{"formula": "ramsdellite TiO2", "sg": "Pnma", "case": "+1.5% uniaxial strain along [010]", "xc": "hybrid DFT (HSE06)", "CBM effective mass [m₀]": 2.44, "lab value": "unstrained TiO2 (anatase, I41/amd): electron mass = 1 m_e (approximate)"}
{"formula": "CO2", "sg": "P4_2/mnm", "xc": "DFT (LDA)", "remark": "doubtful", "hole conductivity effective mass (directional harmonic mean) [m₀]": 2.825}
{"formula": "RuFe2ZnC", "sg": "P4/mmm", "case": "pressure: 15 GPa", "xc": "DFT (PBEsol)", "relative volume variation [%]": -5.844}
{"formula": "Tl2SiSTe2", "sg": "I4mm", "xc": "PET-OMat-S (machine-learned potential)", "cell volume per atom [Å³/atom]": 32.7}
{"formula": "CaZrO3", "sg": "Amm2", "xc": "hybrid DFT (HSE06)", "theoretical Eg (direct) [eV]": 5.623, "median energy of optical transitions [eV]": 10.22}
{"formula": "Ga2GeN", "sg": "P63/mmc", "case": "at 9 GPa", "xc": "DFT (r2SCAN)", "theoretical Eg [eV]": 0.00}
{"formula": "TiCoPtZn", "sg": "F-43m", "case": "in the unit cell of TiCoNiZn", "xc": "DFT (LDA)", "electronic DOS in a window of about ±0.2 eV centered on the Fermi energy [states/eV per atom]": 0.801, "average vF [10⁵ m/s]": 2.814, "largest atomic spin magnetic moment [Bohr magnetons]": 0.000}
{"formula": "SrMgAg2Au3", "sg": "C2", "case": "in the unit cell of CaMgAg2Au3", "xc": "DFT (r2SCAN)", "electronic DOS in a window of about ±0.2 eV centered on the Fermi energy [states/eV per atom]": 0.315, "VRH shear modulus G [GPa]": 29.64, "Young's modulus (Voigt–Reuss–Hill average) [GPa]": 81.02, "Poisson's ratio νH in the Hill approximation": 0.367, "vL (polycrystal) [km s⁻¹]": 3.551, "transverse elastic wave velocity in the polycrystal [km s⁻¹]": 1.629}